Computed values

At the r2SCAN meta-GGA level, rhombohedral SrMo15 in R-3m, No. 166 (far configuration) shows a shortest Sr–Sr distance of 5.295 Å.